Formula	Space group	Case	Functional	Remark	Result
Ti5Al2	C2/m, No. 12	at 12 GPa	EAM (force field)	doubtful: it relaxed to a cell whose proportions differ from the given one's by over 8%	lowest optical phonon at the zone centre (negative if imaginary) 157.9 cm⁻¹
DyMn2GeSi	I4mm	-	r²SCAN	-	net moment 1.85 μB per atom